First-principles data

transition-state theory on RPBE with r2SCAN+rVV10's prefactor predicts that an isolated C adatom on Ag(110) (remark: the same calculation in r2SCAN+rVV10 missed its lab check on barriers; the adatom is metastable, as it's lower once it enters or rearranges the surface) has a per-path rate constant for hopping in the lowest-barrier direction at 25 °C of 4.4e+09 s⁻¹, a per-path rate constant for hopping in the lowest-barrier direction at 100 °C of 1.9e+10 s⁻¹, a per-path rate constant for hopping in the lowest-barrier direction at 250 °C of 9.7e+10 s⁻¹ and a per-path rate constant for hopping in the lowest-barrier direction at 400 °C of 2.4e+11 s⁻¹. transition-state theory on RPBE with r2SCAN+rVV10's prefactor gives one Ni atom adsorbed on the Ru(0001) slab with an applied equibiaxial tensile strain of 1.5% (remark: not checked against measurements) a per-path rate constant for hopping in the lowest-barrier direction at 25 °C of 6e+07 s⁻¹, a per-path rate constant for hopping in the lowest-barrier direction at 100 °C of 5.5e+08 s⁻¹, a per-path rate constant for hopping in the lowest-barrier direction at 250 °C of 7e+09 s⁻¹ and a per-path rate constant for hopping in the lowest-barrier direction at 400 °C of 2.9e+10 s⁻¹. transition-state theory on r2SCAN+rVV10 with PBEsol's prefactor gives an isolated Ge adatom on Mo(100) (remark: this method missed its lab check on barriers; the slab's magnetism may be an artefact) a per-path rate constant for hopping in the lowest-barrier direction at 25 °C of 2.7e-16 s⁻¹, a per-path rate constant for hopping in the lowest-barrier direction at 100 °C of 1.3e-10 s⁻¹, a per-path rate constant for hopping in the lowest-barrier direction at 250 °C of 0.00040 s⁻¹ and a per-path rate constant for hopping in the lowest-barrier direction at 400 °C of 1.6 s⁻¹. transition-state theory on r2SCAN+rVV10 gives Ir/Au(111) (single adatom, 3% biaxial compression) (remark: not checked against measurements; functionals disagree on its spin) a per-path rate constant for hopping in the lowest-barrier direction at 25 °C of 6.2e+09 s⁻¹, a per-path rate constant for hopping in the lowest-barrier direction at 100 °C of 2.1e+10 s⁻¹ and a per-path rate constant for hopping in the lowest-barrier direction at 250 °C of 8.8e+10 s⁻¹. transition-state theory on PBEsol with r2SCAN+rVV10's prefactor gives a single Co adatom on Al(111) under 1.5% of biaxial compression (remark: not checked against measurements; the adatom is metastable, as it's lower once it enters or rearranges the surface; functionals disagree on its spin; only a scale, as the barrier is under 3 kT) a per-path rate constant for hopping in the lowest-barrier direction at 25 °C of 4.4e+11 s⁻¹, a per-path rate constant for hopping in the lowest-barrier direction at 100 °C of 6.8e+11 s⁻¹, a per-path rate constant for hopping in the lowest-barrier direction at 250 °C of 1.1e+12 s⁻¹ and a per-path rate constant for hopping in the lowest-barrier direction at 400 °C of 1.5e+12 s⁻¹. transition-state theory on RPBE with r2SCAN+rVV10's prefactor predicts that a single Mn adatom on TiN(111), with a full layer of NH in the places of the next N (remark: the same calculation in r2SCAN+rVV10 missed its lab check on barriers; functionals disagree on its spin; an idealized termination) has a per-path rate constant for hopping in the lowest-barrier direction at 25 °C of 410 s⁻¹, a per-path rate constant for hopping in the lowest-barrier direction at 100 °C of 43000 s⁻¹, a per-path rate constant for hopping in the lowest-barrier direction at 250 °C of 8.5e+06 s⁻¹ and a per-path rate constant for hopping in the lowest-barrier direction at 400 °C of 1.6e+08 s⁻¹. transition-state theory on r2SCAN+rVV10 gives a single F atom adsorbed on monolayer 1T-ZrS2 (remark: this method missed its lab check on barriers; may depend on the cell and k-mesh) a per-path rate constant for hopping in the lowest-barrier direction at 25 °C of 2.7 s⁻¹, a per-path rate constant for hopping in the lowest-barrier direction at 100 °C of 770 s⁻¹, a per-path rate constant for hopping in the lowest-barrier direction at 250 °C of 480000 s⁻¹ and a per-path rate constant for hopping in the lowest-barrier direction at 400 °C of 1.7e+07 s⁻¹. transition-state theory on r2SCAN+rVV10 predicts that a single Ag adatom on one-layer MoSe2 (remark: this method missed its lab check on barriers; only a scale, as the barrier is under 3 kT) has a per-path rate constant for hopping in the lowest-barrier direction at 25 °C of 4.8e+10 s⁻¹, a per-path rate constant for hopping in the lowest-barrier direction at 100 °C of 8.7e+10 s⁻¹, a per-path rate constant for hopping in the lowest-barrier direction at 250 °C of 1.7e+11 s⁻¹ and a per-path rate constant for hopping in the lowest-barrier direction at 400 °C of 2.5e+11 s⁻¹.